Computed values

crystal  space group  method  remark  result
SrPt3Si2  P6/mmm  WC  doubtful  density of states within about 0.2 eV of the Fermi level 0.519 states/eV per atom
tetragonal ZrHf2W  P4/mmm, No. 123  MS-PBEl  -  density of states within about 0.2 eV of the Fermi level 1.382 states/eV per atom; mean Fermi velocity 3.894 10⁵ m/s